Q: What does r²SCAN+rVV10 give for Se-site OH substitutional in a freestanding trigonal-prismatic (2H) WSe₂ monolayer?
A: The most stable charge with Fermi level in mid gap is 1 e.

Task: estimate the ωB97X-D3(BJ) result for the gas-phase ligand exchange Rh(CH2CHCHCH2)Cp + Al(CH3)3 → Rh(CH2CHCHCH2)(CH3) + Al(CH3)2Cp.
Answer: Rh-C distance (reacting bond in the first reactant) 2.20 Å, Rh-C Mayer bond order (reacting bond in the first reactant) 1.89, Hirshfeld charge on the Rh in the first reactant 0.34 e, Al-C distance (reacting bond in the second reactant) 1.96 Å, Al-C Mayer bond order (reacting bond in the second reactant) 1.05 and Hirshfeld charge on the Al in the second reactant 0.59 e

Task: estimate the HSE06 + transition-state theory with a kT/h prefactor result for a Si dangling bond (backed by three Si, a model of the Pb1 centre) near the interface of interface between Si₄O₅N₂ and Si(001) (1.0 Å into the Si from interface 2, total charge -1, reaction: Si-H → bare Si + H in a nearby bond) (remark: one path at one site in one model; a carrier stays in the bands, so the reacting atoms have another charge; this method missed its lab check).
Answer: log10 of the zero-point-corrected forward rate per second (at 125 °C) -17.7 and log10 of the zero-point-corrected forward rate per second (at 400 °C) -5.0

Q: What does B2GP-PLYP-D3(BJ)//ωB97X-D3(BJ) give for the gas-phase dissociation (SiMe2O)3 → C6H17O3Si3 (SMILES [CH2][Si]1(C)O[Si](C)(C)O[Si](C)(C)O1) + H (parent molecule: hexamethylcyclotrisiloxane) (remark: not checked against measurements)?
A: The bond dissociation energy at 0 K is 4.25 eV.

Task: estimate the r²SCAN+rVV10 result for the reaction Si-N + HF → Si-F + H-N of one molecule with one Si-N bond in Si₃N₄ in the amorphous state (at the bond with the lowest TS energy found) (remark: barely checked against measurements; a learned potential made the glass; probably about 0.2 eV too low, to judge by coupled cluster on molecules; the molecule may have easier ways to react; the attacked bond doesn't fully break).
Answer: activation barrier (from the molecule's lowest state beside the bond) 0.30 eV

Task: estimate the r²SCAN+rVV10 result for polar orthorhombic (Pca21) ZrO2 with Ge on 9.38% of the cation sites (stress-free, one quasi-random Zr29Ge3O64 cell, uniform polarization reversal with oxygen crossing the cation planes, through Pbcm) (remark: the polar phase is strongly distorted).
Answer: volume per cation site (at the transition state) 32.55 Å³ and calculated band gap (at the transition state) 3.9 eV

Task: estimate the rev-vdW-DF2//r²SCAN+rVV10 result for an inhibitor layer of C6H6 (bound by C6H6 → C6H5* + ½ H2) on pristine Mo(110) (supercell area of 1.54 nm²) (remark: r2SCAN+rVV10 missed its lab check on layers' densities and losses).
Answer: reaction energy per added molecule (from 0 to 0.7 per nm²) -1.82 eV, reaction energy per added molecule (from 0.7 to 1.3 per nm²) -1.79 eV, reaction energy per added molecule (from 1.3 to 2 per nm²) -1.53 eV, reaction energy per added molecule (from 2 to 2.6 per nm²) -1.38 eV and reaction energy per added molecule (from 2.6 to 3.3 per nm²) 1.01 eV

Task: estimate the LAK on r²SCAN geometries result for a Zn atom (bonded to 4 O at 1.93 to 2.14 Å) in amorphous gallium zinc oxide with an atomic Ga:Zn ratio of 1:1 (undefected host, quenched structure no. 2) (remark: such values missed their lab check; a learned potential made the glass).
Answer: quadrupole coupling C_Q of ⁶⁷Zn 24.6 MHz

Task: estimate the r²SCAN-D4//ωB97X-D3(BJ) result for the reaction TaHF₂(g) + e⁻ → TaHF(g) + F⁻(g) (remark: not checked against measurements; a ground state's spin is unsure).
Answer: thermochemical threshold energy at 0 K 3.70 eV

Task: estimate the PBEsol ΔSCF on r²SCAN+rVV10 geometries result for a surface Co atom (bonded to 9 Co, and to O of the adsorbate; 0.2 Å above the adsorbate-free surface's top heavy atom) beside intact adsorbed iPrOH on bare Co(0001) (coverage 1.19 per nm²) (remark: its calibration, in a metal, may not carry over; about the mean of a spin-split line).
Answer: core-level Co 2p3/2 binding energy (from the Fermi level, calibrated to one measured line) 778.21 eV

Q: What does scalar-relativistic r²SCAN give for an isolated pair of neutral Ca and Fe atoms (lowest electronic state found, spin-unrestricted) (remark: spin-contaminated, so the true ground state's may differ)?
A: The net number of unpaired spins (2 Å apart) is 2.

Task: estimate the r²SCAN+rVV10 result for a free-standing (111) film of 5 cation layers cut from polar orthorhombic (Pca21) HfO2 (polar axis c, with 3 HCl taken up on each face per 45 Å² cell) (remark: not checked against measurements).
Answer: mean cation Bader charge in cation layer 1 (counted from the polarization's positive face) 2.63 e, mean cation Bader charge in cation layer 2 (counted from the polarization's positive face) 2.66 e, mean cation Bader charge in cation layer 3 (counted from the polarization's positive face) 2.66 e, mean cation Bader charge in cation layer 4 (counted from the polarization's positive face) 2.66 e and mean cation Bader charge in cation layer 5 (counted from the polarization's positive face) 2.64 e

Q: What does transition-state theory on r²SCAN+rVV10 give for MoO2Cl2 adsorbed on a full inhibitor layer of isopropanol (bound by iPrOH + OH* → C3H7O* + H2O; 3.6 per nm²), less one molecule per cell, on a-Al₂O₃ (7.2 OH/nm²) (supercell area of 1.11 nm²) (remark: not checked against measurements; one patch of a glass that a learned potential made; the slab has a lower form; with estimated vibrations)?
A: The Arrhenius activation energy of molecular desorption (400 °C) is 1.26 eV, the log10 of the prefactor of molecular desorption in s⁻¹ (400 °C) is 18.0, the log10 of the rate constant of molecular desorption in s⁻¹ (250 °C) is 5.8, the log10 of the rate constant of molecular desorption in s⁻¹ (400 °C) is 8.5 and the log10 of the rate constant of molecular desorption in s⁻¹ (550 °C) is 10.2.

Q: What does r²SCAN give for an O atom (bonded to 1 Ga and 2 Zn; 3.12 Å from the defect) at an O vacancy holding one H (charge -1; as H on metal; the missing O was bonded to 1 In and 2 Zn; nearest metals Zn at 1.9 Å, In at 2.4 Å, Zn at 2.8 Å, Ga at 3.2 Å and Ga at 3.4 Å) in amorphous InGaZnO4 of low density (5.24 g/cm³) (remark: such values missed their lab check; a learned potential made the glass; metals trap two of the electrons, and in HSE06 such forms are almost never as stable as charge +1)?
A: The quadrupole coupling C_Q of ¹⁷O is 5.49 MHz and the field-gradient asymmetry η is 0.20.

Q: What does r²SCAN-D4//ωB97X-D3(BJ) give for gaseous Ge(SiH3)⁻ (triplet, anion of: (silyl)germanium) (remark: the singlet is spin-contaminated, so the true gap is probably about twice this)?
A: The electronic energy of the singlet relative to the triplet is 0.20 eV.

Q: What does TASK on r²SCAN+rVV10 geometries give for a shorted capacitor of polar (Pca21) Hf0.5Zr0.5O2 (001) between Hf-ended HfN(111) electrodes (8 cation planes thick, ordered alloy, rock-salt HfN strained to fit the film, abrupt single-domain model, polarization counted from cubic fluorite) (remark: not checked against measurements; the electrode is strained by up to 5.3%; the film became distorted at an interface)?
A: The out-of-plane electric field in the film (negative if it opposes the polarization) is -2.2 MV/cm.

Q: What does r²SCAN give for RhIn₃ (P4₂/mnm) (r²SCAN geometry)?
A: The product ρλ of resistivity and mean free path (constant mean free path, along a) is 47.3 ×10⁻¹⁶ Ω m², the product ρλ of resistivity and mean free path (constant mean free path, along c) is 32.5 ×10⁻¹⁶ Ω m² and the product ρλ of resistivity and mean free path (constant mean free path, from the conductivity's mean over directions) is 41.0 ×10⁻¹⁶ Ω m².

Q: What does r²SCAN give for a Zn atom (bonded to 4 O; 3.84 Å from the defect) at an O vacancy holding two H (charge 0; as two H on metals; the missing O was bonded to 1 Ga and 2 Zn; nearest metals Zn at 1.8 Å, Zn at 1.9 Å, Ga at 2.4 Å, Zn at 3.3 Å and Ga at 3.3 Å) in amorphous In-Ga-Zn-O (In:Ga:Zn = 1:1:4) (remark: such values missed their lab check; a learned potential made the glass)?
A: The quadrupole coupling C_Q of ⁶⁷Zn is 16.2 MHz and the field-gradient asymmetry η is 0.84.

Task: estimate the r²SCAN with HSE06 band edges result for Ti_{Zr} in zircon-type ZrSiO₄ (remark: such peaks were too low in GaN; this method missed its lab check on levels).
Answer: emission peak if radiative (hole capture at charge -1) 3.39 eV

Task: estimate the PBEsol on rescaled r²SCAN geometries result for I bound to the N vacancy in titanium(III) nitride (TiN) (Fm3̄m) (remark: not checked against measurements; the small cell strains the interstitial, raising its energy; the small cell strains the trapped impurity, raising its energy).
Answer: log10 of the vacancies per host atom needed to trap half of the I (100 °C) -83.6, log10 of the vacancies per host atom needed to trap half of the I (400 °C) -45.9 and log10 of the vacancies per host atom needed to trap half of the I (800 °C) -28.5

Task: estimate the HSE06 on r²SCAN+rVV10 geometries result for non-polar orthorhombic (Pbcn) HfO2 with Si on 6.25% of the cation sites (stress-free, one quasi-random Hf30Si2O64 cell) (remark: not checked against measurements).
Answer: highest filled level relative to the polar Pca21 phase's (aligned at the anions) -0.24 eV and lowest empty level relative to the polar Pca21 phase's (aligned at the anions) -0.04 eV

Task: estimate the RPBE ΔSCF on r²SCAN+rVV10 geometries result for an O atom (bonded to C, and to Ir of the surface; accepting an H bond from O) of intact adsorbed acetylacetone (enol) on bare Ir(111) (coverage 0.98 per nm²) (remark: its lab check passed, but had no case like this).
Answer: core-level O 1s binding energy (from the Fermi level, calibrated to one measured line) 530.40 eV

Q: What does r²SCAN-D4//ωB97X-D3(BJ) give for gaseous RuOBr⁻ (quintet, anion of: bromooxoruthenium) (remark: the singlet is spin-contaminated, so the true gap may differ much)?
A: The electronic energy of the singlet relative to the quintet is 0.49 eV.

Task: estimate the PBEsol on HSE06 geometries result for interstitial H (charge +1; 4.6 Å into the amorphous HfO2 from the interface; nearest its centre are H at 0.0 Å, O at 1.0 Å and O at 2.1 Å) in a stack of amorphous SiO₂ capped with amorphous HfO₂ (remark: atoms' shifts narrowly missed their lab check; one small model of the interface).
Answer: initial-state O 1s binding-energy shift caused by the defect (one atom 1.0 Å from the defect's centre) 1.64 eV, initial-state O 1s binding-energy shift caused by the defect (one atom 2.1 Å from the defect's centre) 0.28 eV, initial-state O 1s binding-energy shift caused by the defect (one atom 2.3 Å from the defect's centre) 0.24 eV, initial-state O 1s binding-energy shift caused by the defect (one atom 2.4 Å from the defect's centre) 0.21 eV, initial-state O 1s binding-energy shift caused by the defect (mean over 2 atoms 2.7 Å from the defect's centre) 0.21 eV and initial-state Hf 4f binding-energy shift caused by the defect (one atom 2.7 Å from the defect's centre) 0.35 eV

Q: What does B2GP-PLYP-D3(BJ)//ωB97X-D3(BJ) give for the gas-phase dissociative electron attachment e⁻ + MoCpBr2 → MoBr2⁻ + Cp (remark: not checked against measurements)?
A: The thermochemical threshold energy at 0 K is 1.46 eV.

Task: estimate the TASK on r²SCAN geometries result for ZnO (P63mc) at a doping level of 1.2×10²¹ cm⁻³ (2.78% substitution of O by I) (non-SOC calculation, ordered array of neutral impurities, host at its undoped r2SCAN lattice constants) (remark: not checked against measurements).
Answer: shift of the valence band edge on doping (aligned at the host's cores) 0.027 eV, spectral weight kept by the valence band edge 90 %, share of the valence band edge on I 1.8 %, shift of the conduction band edge on doping (aligned at the host's cores) -0.031 eV, spectral weight kept by the conduction band edge 95 % and share of the conduction band edge on I 1.1 %

Task: estimate the r²SCAN result for an O atom (of a hydroxyl; neighbours In at 2.20 Å (which has 6 O), In at 2.23 Å (6 O), In at 2.27 Å (5 O); H at 0.999 Å; 1.0 Å from the defect) at interstitial H (charge +1; as a hydroxyl; nearest metals In at 2.6 Å, In at 2.6 Å, In at 2.7 Å, Ga at 2.8 Å and Ga at 2.9 Å) in amorphous In-Ga-Zn-O (In:Ga:Zn = 3:1:2) (remark: such values missed their lab check; a learned potential made the glass).
Answer: quadrupole coupling C_Q of ¹⁷O -4.28 MHz and field-gradient asymmetry η 0.63

Task: estimate the HSE result for B/Gd co-substituted wurtzite AlN with cation-site fractions of 4.17% B and 4.17% Gd (no applied stress, one SQS realization with cell contents Al₄₄B₂Gd₂N₄₈, uniformly poled (one domain)) (remark: the same calculation in r2SCAN+rVV10 missed its lab check).
Answer: piezoelectric constant d33 5.7 pm/V, piezoelectric constant d31 -2.4 pm/V, piezoelectric constant d15 -2.9 pm/V and piezoelectric constant d33,f of a clamped film (along c) 4.19 pm/V

Q: What does TASK give for a stack of pseudomorphic Al0.5Ga0.5N on GaN(0001) (interface 1, the Ga face, (0001), of GaN against Al0.5Ga0.5N) (remark: the alloy is an ordered stand-in; not checked against measurements)?
A: The conduction band offset (CBM of Al0.5Ga0.5N less that of GaN) is 0.69 eV.

Q: What does HISS give for interstitial O in amorphous In-Ga-Zn oxide (In:Ga:Zn = 4:1:1) (at a site where it rests at charge 0 as a peroxide ion, with O bonded to In at 2.12 Å, In at 2.29 Å, and O bonded to Ga at 2.07 Å, In at 2.17 Å, In at 2.49 Å) (remark: a learned potential made the glass; not checked against measurements, and a related check on crystals missed; a single hole may be bound too weakly; one site in one model; includes a lasting rearrangement of the glass)?
A: The effective correlation energy U is -0.64 eV.

Task: estimate the HSE result for interstitial oxygen near the interface between amorphous HfO₂ and the underlying amorphous InGaZnO₄ (in amorphous HfO₂, 3.9 Å away from interface 1, relaxed coordination 3 × Hf + 1 × O in charge state +2 and 3 × Hf in charge state -2) (remark: one site in one model; a metastable level; the glass itself may hold the carrier; not converged with the cell's size; this method missed its lab check; includes rebonding).
Answer: vertical level above valence band of amorphous InGaZnO4 (charge +1 to 0) 3.52 eV, relaxation energy after the vertical transition (charge +1 to 0) 1.66 eV, vertical level above valence band of amorphous InGaZnO4 (charge 0 to +1) 0.42 eV, relaxation energy after the vertical transition (charge 0 to +1) 1.44 eV and mass-weighted displacement ΔQ between the charge states (+1/0) 16.9 amu^½ Å

Q: What does HSE06 on r²SCAN geometries give for InGaZnO4 (R3m) with Zr on 11.1% of the Zn sites (1.4×10²¹ cm⁻³) (crystal with Ga and Zn in separate layers, periodic array of neutral dopants, at the undoped r2SCAN lattice, no spin-orbit coupling) (remark: not checked against measurements)?
A: The Fermi level above the conduction band edge is 1.939 eV.